{"compound": "TaMoN2", "space_group": "C2/m", "system": "-0.8% uniaxial strain along [010]", "method": "PBE", "calculated bandgap [eV]": 0.00}
{"compound": "Hf2TaTiO8", "space_group": "Pmm2", "method": "r²SCAN+rVV10", "calculated bandgap [eV]": 0.00}